Within DFT (PBEsol), LiBiTi2O6 [R3] (-1.5% biaxial strain in the (0001) plane) is found to have a unit cell dimension a of 5.284 Å, a c of 13.73 Å, a calculated density of 6.119 g/cm³, a nearest-neighbor distance averaged over all atoms of 1.937 Å, a shortest center-to-vertex distance in the O coordination polyhedron of 1.853 Å and a longest O–neighbour distance in the first coordination sphere of 2.357 Å.